Relaxed structures from a DFT study of Mn on Al's site in Al7BN8 (Cm)

They can include metastable forms and reference structures, such as a clean host or a free molecule. Learned potentials proposed many of the starting structures, and made any amorphous part.

A periodic cell (Al41B6MnN48, charge +1, atomic moments summing to 2.9 μB), relaxed in r2SCAN:
96
Lattice="9.7657 0 0.0055 4.8829 -9.1373 0.0027 -0.0177 0 -10.5579" pbc="T T T"
Al 5.034 -6.052 -10.551
Al 4.881 -9.136 -10.55
N 8.002 -9.1 -10.507
Al 9.924 -9.12 -10.526
N 12.92 -6.084 -10.515
Al 4.87 -3.023 -10.548
N 8.018 -3.033 -10.53
Al 9.896 -3.03 -10.524
N 5.573 -7.612 -9.62
Mn 7.453 -7.576 -9.598
N 10.346 -7.564 -9.616
Al 12.251 -7.562 -9.627
Al 2.5 -4.585 -9.632
N 10.379 -4.583 -9.628
N 5.493 -4.52 -9.626
Al 7.365 -4.499 -9.629
Al 2.474 -1.484 -9.595
N 5.486 -1.525 -9.623
Al 7.376 -1.543 -9.632
N 10.369 -1.479 -9.611
Al 4.975 -7.608 -7.815
Al 9.86 -7.624 -7.824
N 12.822 -7.495 -7.801
N 3.037 -4.694 -7.785
Al 4.953 -4.57 -7.844
Al 9.842 -4.553 -7.846
N 7.927 -4.459 -7.804
N 7.91 -1.653 -7.787
Al 4.954 -1.508 -7.839
Al 9.826 -1.536 -7.832
N 3.036 -1.397 -7.77
N 7.901 -7.803 -7.741
N 10.431 -9.134 -6.977
Al 12.274 -9.136 -6.965
N 5.543 -6.082 -6.982
Al 7.374 -6.068 -6.958
N 10.592 -6.086 -7.005
B 12.231 -6.071 -6.979
Al 2.499 -3.049 -6.958
N 5.708 -3.037 -7.005
B 7.333 -3.022 -6.979
N 10.426 -3.045 -6.981
N 0.821 -0.01 -6.993
B 2.447 -0.04 -6.948
N 12.749 -6.083 -5.389
N 7.865 -3.036 -5.396
N 2.985 -0.006 -5.373
Al 9.769 -9.135 -5.257
Al 4.88 -6.081 -5.262
N 8.029 -6.088 -5.252
Al 9.767 -3.037 -5.263
Al 5.012 -9.135 -5.234
N 12.906 -9.13 -5.241
Al 9.907 -6.082 -5.244
N 3.141 -3.037 -5.236
Al 5.017 -3.035 -5.244
N 5.501 -7.58 -4.351
Al 7.38 -7.577 -4.367
Al 12.264 -7.639 -4.359
N 5.503 -4.583 -4.352
Al 7.383 -4.588 -4.369
Al 2.5 -4.527 -4.354
Al 7.384 -1.48 -4.354
N 10.385 -7.631 -4.348
N 10.387 -4.535 -4.347
Al 2.497 -1.552 -4.343
N 5.504 -1.49 -4.341
N 10.382 -1.543 -4.335
Al 4.954 -7.609 -2.579
Al 9.85 -7.583 -2.576
Al 9.852 -4.559 -2.573
Al 4.962 -4.532 -2.579
Al 4.966 -1.518 -2.565
Al 9.844 -1.494 -2.562
N 12.806 -7.728 -2.509
N 7.929 -7.462 -2.524
N 7.931 -4.677 -2.528
N 3.047 -4.422 -2.505
N 3.047 -1.622 -2.489
N 7.927 -1.375 -2.503
N 5.711 -6.072 -1.75
B 7.344 -6.065 -1.771
N 5.549 -9.113 -1.701
Al 7.38 -9.095 -1.713
N 10.596 -9.115 -1.723
B 12.236 -9.117 -1.72
N 10.442 -6.074 -1.709
Al 12.286 -6.076 -1.689
B 2.458 -3.024 -1.705
N 5.551 -3.029 -1.702
Al 7.39 -3.031 -1.699
N 10.597 -3.025 -1.72
N 7.861 -6.073 -0.188
N 12.762 -9.112 -0.091
N 2.988 -3.016 -0.101
Al 9.792 -6.064 -0.005

A periodic cell (Al41B6MnN48, charge +2, atomic moments summing to 1.9 μB), relaxed in r2SCAN with forces of up to 0.20 eV/Å left:
96
Lattice="9.7657 0 0.0055 4.8829 -9.1373 0.0027 -0.0177 0 -10.5579" pbc="T T T"
Al 4.862 -3.041 -10.554
N 7.998 -9.081 -10.486
Al 9.948 -9.124 -10.537
N 12.929 -6.094 -10.531
N 8.011 -3.04 -10.539
Al 9.887 -3.048 -10.532
N 10.444 -7.583 -9.676
Al 12.303 -7.59 -9.652
Mn 7.421 -7.544 -9.701
N 5.585 -7.63 -9.636
Al 2.493 -4.61 -9.637
N 10.367 -4.598 -9.628
N 5.504 -4.538 -9.632
Al 7.371 -4.488 -9.614
Al 7.36 -1.55 -9.642
Al 2.461 -1.499 -9.59
N 5.458 -1.538 -9.626
N 10.366 -1.495 -9.612
N 8.04 -7.319 -8.119
Al 9.933 -7.561 -7.914
Al 4.947 -4.579 -7.856
Al 9.782 -1.577 -7.851
Al 5.005 -7.632 -7.81
N 12.851 -7.518 -7.808
N 3.043 -4.717 -7.796
Al 9.831 -4.555 -7.849
N 7.913 -4.354 -7.788
N 7.885 -1.635 -7.794
Al 4.949 -1.508 -7.837
N 2.999 -1.426 -7.724
N 10.384 -9.097 -7.017
Al 12.246 -9.131 -6.98
N 5.548 -6.095 -6.992
N 10.621 -6.076 -7.016
B 12.243 -6.08 -6.981
Al 7.366 -5.954 -6.996
N 10.416 -3.056 -6.978
N 5.686 -3.04 -7.01
B 7.326 -3.021 -6.995
N 0.843 -0.078 -6.972
Al 2.483 -3.129 -6.943
B 2.308 -0.43 -6.761
N 12.747 -6.106 -5.394
N 7.855 -3.049 -5.393
N 2.95 -0.08 -5.411
Al 4.874 -6.101 -5.271
N 8.021 -6.117 -5.296
Al 9.903 -6.104 -5.266
Al 9.75 -3.061 -5.26
Al 4.875 -0.017 -5.29
N 7.992 -0.013 -5.256
N 3.129 -3.073 -5.229
Al 5.009 -3.061 -5.247
Al 0.084 -0.024 -5.213
N 10.358 -7.657 -4.368
Al 12.243 -7.658 -4.367
N 5.49 -7.607 -4.365
Al 7.359 -7.6 -4.404
N 5.501 -4.61 -4.358
Al 7.38 -4.613 -4.377
N 10.372 -4.561 -4.352
N 5.478 -1.504 -4.357
Al 7.359 -1.504 -4.362
Al 2.487 -4.563 -4.348
Al 2.482 -1.619 -4.301
N 10.373 -1.566 -4.331
Al 4.945 -7.633 -2.588
Al 9.844 -7.607 -2.591
N 7.917 -7.494 -2.55
Al 4.952 -4.554 -2.586
Al 9.845 -4.585 -2.577
Al 4.966 -1.54 -2.572
Al 9.826 -1.522 -2.561
N 12.799 -7.752 -2.523
N 7.921 -4.714 -2.528
N 3.037 -4.442 -2.504
N 3.045 -1.647 -2.474
N 7.914 -1.399 -2.518
N 5.714 -6.099 -1.759
B 7.323 -6.099 -1.813
Al 7.376 -9.123 -1.727
N 10.435 -6.098 -1.721
Al 12.279 -6.101 -1.699
B 2.45 -3.053 -1.699
N 5.543 -3.053 -1.708
Al 7.381 -3.053 -1.706
N 10.591 -3.049 -1.723
N 0.665 0 -1.715
N 5.707 -0.001 -1.741
B 7.349 -0.004 -1.736
N 7.872 -6.085 -0.183
N 2.978 -3.029 -0.089
N 7.892 -0.005 -0.118
Al 5.041 -6.051 -0.007
Al 9.829 -6.092 -0.004
Al 9.778 -0.032 -0.009

A periodic cell (Al104B15MnN120, charge +2, atomic moments summing to 1.9 μB), relaxed in r2SCAN with forces of up to 0.16 eV/Å left:
240
Lattice="9.7746 -9.1373 5.2844 -9.7746 -9.1373 -5.2844 4.8652 -9.1373 -10.5552" pbc="T T T"
N -1.738 -16.577 -13.256
Al 0.07 -22.863 -13.142
Al 0.067 -19.786 -13.117
Al -4.761 -16.76 -13.105
Al 0.082 -13.66 -13.123
N -1.886 -19.699 -13.012
N 0.804 -21.321 -12.293
N 0.63 -18.249 -12.289
N -4.212 -15.227 -12.276
N 0.841 -15.192 -12.287
Al -2.385 -15.104 -12.262
B -2.565 -18.672 -12.063
N 2.972 -21.329 -10.686
N -1.937 -18.349 -10.693
N 2.976 -15.223 -10.675
N -1.911 -12.168 -10.67
Al -0.011 -18.291 -10.568
Al -4.892 -15.226 -10.558
N -1.751 -15.242 -10.552
Al -0.01 -12.168 -10.556
N 3.191 -24.381 -10.545
Al 0.126 -21.34 -10.531
N 3.122 -18.281 -10.542
Al 0.13 -15.224 -10.539
N 3.137 -12.17 -10.534
Al 2.507 -22.889 -9.652
Al 2.487 -19.772 -9.652
N 0.591 -16.788 -9.655
Al 2.483 -16.788 -9.658
N -4.28 -16.735 -9.651
Al -2.409 -16.729 -9.663
Al 2.486 -13.664 -9.655
Al 2.485 -10.683 -9.651
N 5.615 -25.9 -9.63
N 5.511 -22.811 -9.638
N 0.601 -19.782 -9.646
N 5.494 -19.824 -9.643
N 5.491 -16.726 -9.644
N -4.27 -13.731 -9.645
Al -2.388 -13.734 -9.647
N 0.604 -13.674 -9.645
N 5.495 -13.724 -9.638
N 0.611 -10.673 -9.638
N 5.493 -10.622 -9.623
Al 4.952 -22.85 -7.856
Al 0.076 -19.818 -7.862
Al 4.955 -19.784 -7.863
Al 9.841 -19.792 -7.853
Al 4.95 -16.769 -7.869
Al 0.063 -16.748 -7.873
Al 9.84 -16.738 -7.856
Al -4.81 -13.688 -7.865
Al 0.067 -13.717 -7.868
Al 4.944 -13.711 -7.865
Al -4.81 -10.665 -7.867
Al 4.917 -10.718 -7.861
Al 0.067 -10.643 -7.865
N 3.048 -22.974 -7.803
N 7.936 -22.623 -7.757
N 7.923 -19.899 -7.801
N 3.035 -19.678 -7.811
N 3.03 -16.884 -7.818
N -1.854 -16.637 -7.824
N 7.923 -16.623 -7.802
N 7.928 -13.851 -7.805
N -1.85 -13.832 -7.808
N 3.029 -13.578 -7.812
N 3.027 -10.79 -7.805
N -6.727 -10.745 -7.789
N -1.853 -10.525 -7.803
N 3.093 -7.51 -7.812
N 0.664 -21.327 -6.998
Al 2.504 -21.322 -6.983
N 5.707 -21.313 -7.016
B 7.346 -21.281 -6.984
N 10.439 -21.292 -6.981
N 0.82 -18.28 -7.031
B 2.451 -18.284 -7.021
N 5.541 -18.273 -7
Al 7.381 -18.263 -6.983
N 10.6 -18.264 -7.007
N -4.066 -15.228 -7.028
B -2.439 -15.228 -7.014
N 0.652 -15.234 -7.014
Al 2.492 -15.234 -7.017
N 5.705 -15.237 -7.024
B 7.337 -15.248 -7.005
N 10.434 -15.23 -6.985
Al 7.372 -12.269 -6.954
B -7.317 -12.164 -6.997
N -4.23 -12.174 -6.998
Al -2.389 -12.179 -6.993
N 0.814 -12.181 -7.026
B 2.44 -12.185 -7.013
N 5.537 -12.206 -6.99
N 5.727 -9.214 -6.972
N -4.077 -9.124 -7.027
B -2.425 -9.134 -7.009
N 0.661 -9.134 -7
Al 2.498 -9.141 -6.988
N 2.984 -18.284 -5.421
N 12.774 -18.261 -5.39
N -1.911 -15.232 -5.416
N 7.863 -15.238 -5.401
N 2.977 -12.175 -5.416
N -6.789 -12.146 -5.388
N -1.903 -9.146 -5.41
N 2.987 -6.093 -5.401
N 3.142 -21.317 -5.254
Al 5.02 -21.315 -5.258
Al 0.124 -18.282 -5.277
Al 4.884 -18.278 -5.288
N 8.021 -18.27 -5.256
Al 9.896 -18.268 -5.255
Al -0.017 -15.232 -5.304
N 3.133 -15.228 -5.291
Al 5.012 -15.234 -5.274
Al 9.763 -15.236 -5.274
Al -4.889 -12.18 -5.284
N -1.763 -12.182 -5.264
Al 0.112 -12.177 -5.276
Al 4.873 -12.197 -5.274
Al -9.752 -9.144 -5.293
Al -4.69 -9.117 -5.258
Al 0 -9.142 -5.285
N 3.122 -9.142 -5.257
Al 0.149 -6.085 -5.263
N 8.017 -12.212 -5.239
Al 4.979 -9.155 -5.213
N -6.631 -9.06 -5.221
N 0.622 -19.817 -4.362
Al 2.501 -19.825 -4.372
N 5.497 -19.766 -4.358
Al 7.379 -19.756 -4.362
Al -2.396 -16.783 -4.382
N 5.492 -16.776 -4.364
Al 7.377 -16.786 -4.368
N 0.612 -16.73 -4.385
Al 2.485 -16.734 -4.449
N 10.398 -16.724 -4.352
Al 12.275 -16.718 -4.362
N -4.275 -13.677 -4.367
Al -2.398 -13.677 -4.384
N 0.603 -13.73 -4.386
Al 2.477 -13.727 -4.442
N 5.493 -13.694 -4.358
Al 7.377 -13.703 -4.353
N 10.399 -13.747 -4.354
N -4.297 -10.676 -4.351
Al -2.393 -10.695 -4.369
N 0.605 -10.641 -4.362
Al 2.482 -10.633 -4.368
N -4.189 -7.589 -4.377
Al -2.32 -7.581 -4.376
N 0.608 -7.641 -4.362
Al 2.489 -7.646 -4.367
N 0.625 -4.538 -4.359
Al 2.504 -4.529 -4.364
Al 7.371 -10.755 -4.311
N 5.494 -10.706 -4.345
Al -7.283 -10.617 -4.334
Mn -7.167 -7.54 -4.329
Al 0.053 -16.78 -2.619
Al 9.846 -16.762 -2.578
Al 4.97 -16.723 -2.593
N 3.019 -16.578 -2.576
N 3.014 -13.872 -2.572
Al 0.047 -13.667 -2.619
Al 4.963 -13.727 -2.585
Al 9.857 -13.704 -2.576
Al 0.071 -10.667 -2.583
Al 4.95 -10.657 -2.567
Al -4.693 -7.565 -2.61
Al 0.087 -7.598 -2.577
Al 4.959 -7.626 -2.579
Al 0.094 -4.572 -2.579
N -1.84 -16.873 -2.537
N 7.922 -16.874 -2.52
N -1.851 -13.582 -2.534
N 7.93 -13.59 -2.516
N -1.852 -10.785 -2.527
N 7.93 -10.799 -2.502
N 3.037 -10.553 -2.527
N 3.043 -7.74 -2.528
N -1.833 -7.482 -2.519
N -1.82 -4.68 -2.516
N 3.047 -4.422 -2.515
B 2.365 -15.223 -2.118
N 0.853 -15.225 -1.817
N 0.671 -18.256 -1.718
Al 2.496 -18.232 -1.72
Al -2.369 -15.232 -1.708
N 5.535 -15.226 -1.698
Al 7.392 -15.228 -1.697
N 10.617 -15.238 -1.737
B 12.245 -15.224 -1.713
B -2.428 -12.184 -1.723
N 0.656 -12.19 -1.726
Al 2.49 -12.194 -1.709
N 5.705 -12.196 -1.735
B 7.348 -12.194 -1.707
Al -2.377 -9.133 -1.71
N 0.828 -9.14 -1.742
B 2.455 -9.137 -1.72
N 5.546 -9.142 -1.721
Al 7.385 -9.141 -1.704
B -2.399 -6.067 -1.712
N 0.673 -6.085 -1.718
Al 2.511 -6.085 -1.707
Al -2.364 -3.029 -1.705
N 0.838 -3.029 -1.735
N 7.876 -12.18 -0.117
N 2.99 -9.136 -0.131
Al 0.206 -15.201 -0.017
Al 4.967 -15.219 0.046
N 8.045 -15.215 0.021
Al 0.004 -12.177 -0.005
N 3.152 -12.192 0.009
Al 5.034 -12.177 0.026
Al 9.779 -12.181 0.003
Al 0.138 -9.137 0.016
Al 4.889 -9.133 -0.002
N 8.025 -9.135 0.019
Al 0.011 -6.088 -0.002
N 3.145 -6.084 0.017
Al 5.02 -6.09 0.016
Al 0.144 -3.042 0.019
N 3.054 -15.222 0.11
N 5.531 -13.711 0.941
Al 7.416 -13.728 0.926
Al 2.512 -10.681 0.906
N 5.508 -10.627 0.921
Al 7.39 -10.623 0.913
Al 2.507 -7.579 0.906
N 5.503 -7.636 0.919
Al 2.508 -4.599 0.91
Al 2.514 -13.608 0.994
Al 9.858 -10.643 2.698
N 7.947 -10.521 2.758
B 7.359 -9.13 3.554

A periodic cell (Al104B15MnN120, atomic moments summing to 3.7 μB), relaxed in r2SCAN:
240
Lattice="9.7746 -9.1373 5.2844 -9.7746 -9.1373 -5.2844 4.8652 -9.1373 -10.5552" pbc="T T T"
Al 0.06 -22.855 -13.136
Al 0.059 -19.792 -13.132
N -1.854 -19.682 -13.067
Al 0.058 -16.779 -13.115
Al -4.822 -16.736 -13.111
Al 0.056 -13.697 -13.138
N -1.871 -16.942 -12.971
N 0.811 -21.323 -12.29
N 0.649 -18.285 -12.261
N -4.241 -15.22 -12.261
N 0.801 -15.232 -12.292
B -2.439 -18.287 -12.239
Al -2.406 -15.234 -12.247
N 2.969 -21.318 -10.678
N 2.964 -15.226 -10.678
N -1.914 -12.184 -10.682
N -1.917 -18.294 -10.642
Al 4.866 -15.225 -10.553
Al -0.013 -12.18 -10.558
N 3.131 -24.361 -10.537
Al 0.12 -21.322 -10.533
Al -0.019 -18.282 -10.544
N 3.126 -18.273 -10.533
Al -4.902 -15.224 -10.547
N -1.759 -15.229 -10.525
Al 0.117 -15.227 -10.53
N 3.13 -12.177 -10.535
N 5.485 -25.869 -9.61
Al 2.487 -22.873 -9.644
N 5.483 -22.805 -9.633
N 0.607 -19.777 -9.631
Al 2.486 -19.765 -9.643
N 5.487 -19.818 -9.635
N 0.602 -16.778 -9.636
Al 2.484 -16.783 -9.645
N -4.282 -16.724 -9.634
Al -2.4 -16.724 -9.637
N 5.487 -16.722 -9.634
N -4.279 -13.726 -9.634
Al -2.399 -13.736 -9.642
N 0.605 -13.677 -9.638
Al 2.487 -13.668 -9.646
N 5.486 -13.728 -9.635
N 0.612 -10.682 -9.64
Al 2.495 -10.684 -9.645
N 5.495 -10.622 -9.629
Al 4.948 -22.853 -7.853
Al 0.067 -19.811 -7.854
Al 4.949 -19.785 -7.857
Al 9.835 -19.808 -7.852
Al 4.95 -16.762 -7.856
Al 0.066 -16.739 -7.857
Al 9.836 -16.74 -7.852
Al -4.818 -13.688 -7.856
Al 0.067 -13.713 -7.859
Al 4.951 -13.693 -7.857
Al -4.82 -10.666 -7.863
Al 4.954 -10.667 -7.85
Al 0.07 -10.646 -7.862
N 3.032 -22.968 -7.799
N 7.913 -22.731 -7.803
N 7.916 -19.924 -7.798
N 3.033 -19.673 -7.8
N 3.033 -16.876 -7.803
N -1.851 -16.624 -7.796
N 7.918 -16.627 -7.797
N -1.85 -13.826 -7.799
N 7.917 -13.833 -7.796
N 3.033 -13.578 -7.803
N -6.736 -10.784 -7.814
N 3.035 -10.781 -7.801
N -1.846 -10.531 -7.803
N 3.033 -7.487 -7.794
N 0.655 -21.321 -6.99
Al 2.495 -21.32 -6.981
N 5.7 -21.319 -7.012
B 7.329 -21.321 -6.994
N 10.421 -21.323 -6.991
N 0.818 -18.274 -7.016
B 2.448 -18.274 -7
N 5.539 -18.275 -6.994
Al 7.38 -18.274 -6.979
N 10.591 -18.274 -7.007
N -4.066 -15.224 -7.016
B -2.435 -15.225 -6.998
N 0.654 -15.226 -6.998
Al 2.495 -15.227 -6.989
N 5.703 -15.229 -7.016
B 7.334 -15.229 -6.995
N 10.424 -15.229 -6.988
B -7.318 -12.178 -7.001
N -4.23 -12.175 -6.994
Al -2.388 -12.177 -6.984
N 0.82 -12.178 -7.02
B 2.45 -12.178 -7.003
N 5.538 -12.183 -6.992
Al 7.38 -12.187 -6.974
N -4.057 -9.131 -7.026
B -2.432 -9.132 -7.004
N 0.655 -9.135 -6.993
Al 2.496 -9.137 -6.978
N 5.696 -9.142 -6.993
N 2.977 -18.273 -5.404
N 12.762 -18.263 -5.39
N -1.908 -15.225 -5.4
N 7.864 -15.23 -5.397
N -6.792 -12.184 -5.401
N 2.977 -12.176 -5.407
N -1.915 -9.129 -5.399
N 2.974 -6.088 -5.393
N 3.131 -21.319 -5.256
Al 5.008 -21.319 -5.253
Al 0.127 -18.272 -5.258
Al 4.876 -18.273 -5.279
N 8.019 -18.275 -5.254
Al 9.896 -18.272 -5.251
Al -0.009 -15.225 -5.282
N 3.135 -15.224 -5.266
Al 5.012 -15.228 -5.26
Al 9.763 -15.229 -5.273
Al -4.892 -12.179 -5.277
N -1.748 -12.178 -5.259
Al 0.127 -12.177 -5.264
Al 4.877 -12.182 -5.278
N -6.588 -9.178 -5.293
Al -9.745 -9.123 -5.278
Al -4.741 -9.149 -5.266
Al -0.011 -9.132 -5.277
N 3.129 -9.133 -5.25
Al 0.122 -6.089 -5.255
N 8.018 -12.186 -5.247
Al 5.005 -9.139 -5.243
N 0.61 -19.82 -4.358
Al 2.492 -19.827 -4.368
N 5.496 -19.769 -4.358
Al 7.377 -19.764 -4.363
Al -2.388 -16.781 -4.369
N 5.5 -16.776 -4.363
Al 7.38 -16.783 -4.365
N 0.612 -16.722 -4.365
Al 2.494 -16.715 -4.378
N 10.385 -16.725 -4.352
Al 12.266 -16.713 -4.358
N -4.271 -13.678 -4.36
Al -2.391 -13.668 -4.371
N 0.611 -13.725 -4.369
Al 2.491 -13.73 -4.387
N 5.5 -13.68 -4.363
Al 7.379 -13.677 -4.363
N 10.381 -13.733 -4.35
N -4.259 -10.689 -4.351
Al -2.385 -10.692 -4.364
Al -7.261 -10.614 -4.363
N 0.609 -10.631 -4.359
Al 2.491 -10.625 -4.366
N -4.308 -7.58 -4.354
Al -2.403 -7.576 -4.365
N 0.607 -7.636 -4.356
Al 2.489 -7.643 -4.362
N 0.607 -4.54 -4.355
Al 2.49 -4.532 -4.362
N 5.49 -10.69 -4.349
Al 7.372 -10.704 -4.346
Mn -7.215 -7.567 -4.324
Al 0.079 -16.756 -2.586
Al 9.846 -16.761 -2.575
Al 4.957 -16.739 -2.588
N 3.042 -13.808 -2.559
Al 0.072 -13.686 -2.592
Al 4.957 -13.711 -2.59
Al 9.843 -13.693 -2.572
Al 0.077 -10.668 -2.579
Al 4.954 -10.647 -2.573
Al 0.07 -7.599 -2.578
Al 4.956 -7.622 -2.572
Al 0.072 -4.575 -2.576
N -1.838 -16.873 -2.526
N 7.93 -16.874 -2.52
N 3.043 -16.616 -2.544
N -1.843 -13.576 -2.526
N 7.926 -13.58 -2.516
N -1.838 -10.784 -2.52
N 7.924 -10.789 -2.508
N 3.038 -10.529 -2.52
N 3.039 -7.735 -2.518
N -1.852 -7.489 -2.524
N -1.849 -4.693 -2.523
N 3.039 -4.441 -2.518
N 0.82 -15.216 -1.757
B 2.459 -15.201 -1.759
N 0.671 -18.262 -1.713
Al 2.514 -18.261 -1.707
Al -2.374 -15.226 -1.709
N 5.548 -15.226 -1.727
Al 7.389 -15.228 -1.704
N 10.592 -15.228 -1.727
B 12.223 -15.226 -1.708
B -2.425 -12.183 -1.72
N 0.663 -12.181 -1.718
Al 2.503 -12.18 -1.711
N 5.708 -12.183 -1.733
B 7.339 -12.183 -1.712
Al -2.377 -9.141 -1.702
N 0.824 -9.133 -1.737
B 2.455 -9.132 -1.718
N 5.544 -9.135 -1.711
Al 7.386 -9.137 -1.697
B -2.431 -6.091 -1.72
N 0.659 -6.088 -1.714
Al 2.501 -6.088 -1.7
Al -2.377 -3.042 -1.705
N 0.825 -3.04 -1.735
N 2.971 -15.17 -0.228
N 7.864 -12.184 -0.112
N 2.985 -9.135 -0.119
Al 0.143 -15.203 0.007
Al 4.881 -15.221 -0.021
N 8.015 -15.229 0.028
Al 0.001 -12.174 -0.002
N 3.142 -12.177 0.018
Al 5.018 -12.18 0.024
Al 9.764 -12.181 0.01
Al 0.137 -9.132 0.022
Al 4.885 -9.134 0.005
N 8.024 -9.135 0.028
N 3.141 -6.091 0.025
Al 5.018 -6.089 0.026
Al 0.144 -3.036 0.025
Al 2.493 -13.666 0.903
N 5.493 -13.736 0.919
Al 7.379 -13.737 0.916
Al 2.502 -10.689 0.912
N 5.505 -10.633 0.925
Al 7.387 -10.625 0.919
Al 2.503 -7.58 0.915
N 5.505 -7.638 0.924
Al 2.503 -4.598 0.914
Al 9.857 -10.64 2.708
N 7.938 -10.531 2.764
B 7.358 -9.131 3.565
